Computed values

| crystal | method | rms atomic displacement of cerium per Cartesian direction at 298 K [Å] | rms atomic displacement of iron per Cartesian direction at 298 K [Å] | rms atomic displacement of phosphorus per Cartesian direction at 298 K [Å] |
|---|---|---|---|---|
| skutterudite Fe4CeP12 | r²SCAN | 0.073 | 0.048 | 0.058 |